{"compound": "Na₂PbMnBr₆", "space_group": "R3, no. 146", "system": "V_Na⁰ defect (site 1 of 2), supercell of 30 atoms", "method": "DFT-r2SCAN", "net spin magnetic moment per cell [Bohr magnetons]": 14, "highest spin moment of any atom [Bohr magnetons]": 4.573}
{"compound": "GaAlTeS", "space_group": "P3m1, no. 156", "system": "Sb_Te defect, on 1 of 9 sublattice sites", "method": "r2SCAN+rVV10", "remark": "doubtful: the moment doesn't fit the electron count, so bands are partly filled on this k-mesh", "net spin magnetic moment per cell [Bohr magnetons]": 0.556, "highest spin moment of any atom [Bohr magnetons]": 0.089}
{"compound": "HfVCo₄", "space_group": "F4̄3m, no. 216", "system": "Zr_Hf defect, on 1 of 4 sublattice sites", "method": "DFT-HSE06", "remark": "doubtful", "net spin magnetic moment per cell [Bohr magnetons]": 27.98}
{"compound": "Sr₂MgS₃", "space_group": "P3̄m1, no. 164", "system": "V_Mg⁰ defect, supercell of 24 atoms", "method": "WC", "remark": "doubtful: the moment doesn't fit the electron count, so bands are partly filled on this k-mesh", "net spin magnetic moment per cell [Bohr magnetons]": 1.014, "highest spin moment of any atom [Bohr magnetons]": 0.081}
{"compound": "MgO (magnesium oxide)", "space_group": "Fm3̄m, no. 225", "system": "Ga_Mg defect, with 6.25% gallium", "method": "MS-PBEl", "remark": "doubtful", "net spin magnetic moment per cell [Bohr magnetons]": 0.969, "highest spin moment of any atom [Bohr magnetons]": 0.387}
{"compound": "ZrOTe", "space_group": "P4/nmm, no. 129", "system": "I_Te defect, on 1 of 8 sublattice sites", "method": "DFT-PBEsol", "remark": "doubtful", "net spin magnetic moment per cell [Bohr magnetons]": 0.000, "highest spin moment of any atom [Bohr magnetons]": 0.000}
{"compound": "Sr₂UCu₂S₅", "space_group": "C2/m, no. 12", "system": "V_Sr⁰ defect, supercell of 30 atoms", "method": "DFT-r2SCAN", "net spin magnetic moment per cell [Bohr magnetons]": 4.011, "highest spin moment of any atom [Bohr magnetons]": 1.647}
{"compound": "FrRbMnF₅", "space_group": "Pmmm, no. 47", "system": "Fe_Mn defect, on 1 of 4 sublattice sites", "method": "DFT-PBEsol", "net spin magnetic moment per cell [Bohr magnetons]": 1, "highest spin moment of any atom [Bohr magnetons]": 3.967}
{"compound": "rocksalt cadmium sulfide", "space_group": "Fm3̄m, no. 225", "system": "Sc_Cd defect, on 1 of 16 sublattice sites", "method": "DFT (LDA)", "remark": "doubtful", "net spin magnetic moment per cell [Bohr magnetons]": 0.000, "highest spin moment of any atom [Bohr magnetons]": 0.000}
{"compound": "LaYO₃ (lanthanum yttrium oxide)", "space_group": "P6̄m2, no. 187", "system": "V_O⁰ defect, supercell of 30 atoms", "method": "vdW-DF2", "remark": "doubtful: the moment doesn't fit the electron count, so bands are partly filled on this k-mesh", "net spin magnetic moment per cell [Bohr magnetons]": 0.585, "highest spin moment of any atom [Bohr magnetons]": 0.160}
{"compound": "MnGa2S2Se2", "space_group": "C2", "system": "Zn substituting for Ga (site 1 of 2), 1 in 10", "method": "DFT-PBEsol", "net spin magnetic moment per cell [Bohr magnetons]": 24, "highest spin moment of any atom [Bohr magnetons]": 4.074}
{"compound": "Cu₅ZnO₈", "space_group": "I4̄m2, no. 119", "system": "Li_Cu defect (4-fold site), on 1 of 10 sublattice sites", "method": "DFT-HSE06", "net spin magnetic moment per cell [Bohr magnetons]": 18, "highest spin moment of any atom [Bohr magnetons]": 1.085}
{"compound": "B20 RuGe", "space_group": "P213", "system": "Zr substituting for Ru, 1 in 16", "method": "SOGGA", "remark": "doubtful: the moment doesn't fit the electron count, so bands are partly filled on this k-mesh", "net spin magnetic moment per cell [Bohr magnetons]": 1.162, "highest spin moment of any atom [Bohr magnetons]": 0.145}
{"compound": "orthorhombic MgSiN2", "space_group": "Pna21", "system": "Re substituting for Mg, 12.5% Re", "method": "DFT-r2SCAN", "net spin magnetic moment per cell [Bohr magnetons]": 1}
{"compound": "MgNi₂O₅", "space_group": "C222₁, no. 20", "system": "V_O⁰ defect (next to 2 Mg and 2 Ni), supercell of 32 atoms", "method": "r2SCAN+rVV10", "net spin magnetic moment per cell [Bohr magnetons]": 0.000, "highest spin moment of any atom [Bohr magnetons]": 1.618}
{"compound": "LaScBi₂O₆", "space_group": "R3, no. 146", "system": "Sn_Bi defect (site 2 of 2), on 1 of 6 sublattice sites", "method": "DFT (LDA)", "net spin magnetic moment per cell [Bohr magnetons]": 1, "highest spin moment of any atom [Bohr magnetons]": 0.327}